First-principles data

| Crystal | Space group | Theory | Energy separation between the two highest valence bands [eV] |
|---|---|---|---|
| ordered W0.5Mo0.5Te0.5Se1.5 | P3m1 | r²SCAN+rVV10 | 1.10 |
| Mg1 Mo1 O6 Ti1 | P42nm | r2SCAN meta-GGA | 0.21 |
| Al1 Cs1 S4 Th1 | P21/m | r²SCAN+rVV10 | 0.34 |
| Cd1 Cl2 F2 Rb2 | I4/mmm | r²SCAN+rVV10 | 0.14 |
| rock salt thallous chloride | - | r²SCAN+rVV10 | 1.88 |
| C4H24B2MgN4 | P21212 | r²SCAN+rVV10 | 0.03 |
| Lu2O2(CO3) | Fmm2 | r2SCAN meta-GGA | 0.50 |
| Cs1 Hg1 Na1 Se1 | P4/nmm | r²SCAN+rVV10 | 0.00 |